DFT results

1. rhombohedral CaAg$_{2}$Ga (No. 166), (10-10) slab, d$_{slab}$ = 5.2 Å: DFT (PBEsol) (remark: doubtful) mean density of states in a window of roughly ±0.2 eV centred on E$_{F}$ 0.499 states/eV per atom
2. tetragonal Pt$_{5}$NiGeSi$_{2}$ (No. 119), (100) slab, d$_{slab}$ = 3.9 Å: HSE06 hybrid DFT mean density of states in a window of roughly ±0.2 eV centred on E$_{F}$ 0.285 states/eV per atom
3. orthorhombic Sr$_{2}$PtZn (No. 38), (010) slab, d$_{slab}$ = 4.4 Å: r2SCAN meta-GGA (remark: doubtful) mean density of states in a window of roughly ±0.2 eV centred on E$_{F}$ 0.481 states/eV per atom
4. tetragonal YRh$_{2}$GaSi (No. 129), (100) slab, d$_{slab}$ = 8.1 Å: DFT (PBEsol) (remark: doubtful) mean density of states in a window of roughly ±0.2 eV centred on E$_{F}$ 0.531 states/eV per atom
5. Cu2Ge (P4/nmm), (001) surface, 11.9 Å film: r2SCAN+SOC (remark: doubtful) mean density of states in a window of roughly ±0.2 eV centred on E$_{F}$ 0.390 states/eV per atom
6. tetragonal NbW (No. 129), (100) slab, d$_{slab}$ = 11.3 Å: HSE06 hybrid DFT mean density of states in a window of roughly ±0.2 eV centred on E$_{F}$ 0.680 states/eV per atom
7. tetragonal IrPt$_{8}$ (No. 139): HISS mean density of states in a window of roughly ±0.2 eV centred on E$_{F}$ 1.177 states/eV per atom
8. monoclinic V$_{2}$W$_{5}$ (No. 12), (001) slab, d$_{slab}$ = 20.6 Å: HSE06 hybrid DFT mean density of states in a window of roughly ±0.2 eV centred on E$_{F}$ 0.460 states/eV per atom
9. rhombohedral Ba$_{2}$AgSi (No. 160): HSE06 hybrid DFT mean density of states in a window of roughly ±0.2 eV centred on E$_{F}$ 0.437 states/eV per atom, ⟨v$_{F}$⟩ 3.545 10⁵ m/s
10. hexagonal Mg$_{4}$Rh$_{2}$SnGe (No. 187), (11-20) slab, d$_{slab}$ = 11.0 Å: HSE06 hybrid DFT mean density of states in a window of roughly ±0.2 eV centred on E$_{F}$ 0.317 states/eV per atom
11. tetragonal Hf$_{3}$TaRh$_{2}$ (No. 123), (110) slab, d$_{slab}$ = 9.2 Å: DFT (PBEsol) mean density of states in a window of roughly ±0.2 eV centred on E$_{F}$ 0.775 states/eV per atom
12. VPd$_{3}$, thin film exposing the (111) face, thickness ≈ 11 Å, Ni substituted for the outermost Pd: r2SCAN meta-GGA (remark: doubtful: the cell isn't fully relaxed) mean density of states in a window of roughly ±0.2 eV centred on E$_{F}$ 0.767 states/eV per atom, spin polarization ratio near the Fermi energy 68.33 %, largest single-site spin moment (m$_{max}$) 2.255 μB
13. tetragonal ZrTaSi (No. 129), (100) slab, d$_{slab}$ = 9.5 Å: DFT-LDA mean density of states in a window of roughly ±0.2 eV centred on E$_{F}$ 0.874 states/eV per atom
14. rhombohedral Ag$_{2}$CuAl$_{2}$ (No. 166): DFT (PBEsol) mean density of states in a window of roughly ±0.2 eV centred on E$_{F}$ 0.303 states/eV per atom, Hill shear modulus 33.15 GPa, Hill-averaged Young's modulus 90.70 GPa, elastic stiffness c11 151.6 GPa, elastic stiffness c12 100.8 GPa, elastic stiffness c13 79.16 GPa
15. tetragonal CoTi$_{2}$Si$_{2}$ (No. 127): HSEsol mean density of states in a window of roughly ±0.2 eV centred on E$_{F}$ 0.297 states/eV per atom
16. tetragonal Ta$_{3}$W$_{5}$ (No. 123), (110) slab, d$_{slab}$ = 6.8 Å: HSE06 hybrid DFT mean density of states in a window of roughly ±0.2 eV centred on E$_{F}$ 0.727 states/eV per atom
17. Ti2MoCu (Fm-3m): rev-vdW-DF2 mean density of states in a window of roughly ±0.2 eV centred on E$_{F}$ 0.810 states/eV per atom, ⟨v$_{F}$⟩ 3.452 10⁵ m/s
18. hexagonal Ti$_{6}$SnSb$_{2}$ (No. 189), (10-10) slab, d$_{slab}$ = 6.2 Å: r2SCAN meta-GGA mean density of states in a window of roughly ±0.2 eV centred on E$_{F}$ 1.613 states/eV per atom
19. monoclinic Nb$_{2}$Ni$_{7}$ (No. 12), (001) slab, d$_{slab}$ = 5.9 Å: DFT (PBEsol) (remark: doubtful) mean density of states in a window of roughly ±0.2 eV centred on E$_{F}$ 1.187 states/eV per atom
20. Sc2Pt5Zn (Pbam), (100) surface, 5.6 Å film: WC mean density of states in a window of roughly ±0.2 eV centred on E$_{F}$ 0.402 states/eV per atom
21. face-centered cubic ruthenium, (110) slab, d$_{slab}$ = 16.0 Å: DFT-LDA mean density of states in a window of roughly ±0.2 eV centred on E$_{F}$ 1.172 states/eV per atom
22. CaNbO3 (Pnma), (001) surface, 10.9 Å film: HSE06 hybrid DFT mean density of states in a window of roughly ±0.2 eV centred on E$_{F}$ 0.251 states/eV per atom
23. NbSn2 (I4/mcm), (101) surface, 10.8 Å film: DFT-LDA mean density of states in a window of roughly ±0.2 eV centred on E$_{F}$ 0.678 states/eV per atom
24. orthorhombic Pd$_{2}$Se$_{3}$ (No. 60), (010) slab, d$_{slab}$ = 13.0 Å: DFT (PBEsol) mean density of states in a window of roughly ±0.2 eV centred on E$_{F}$ 0.570 states/eV per atom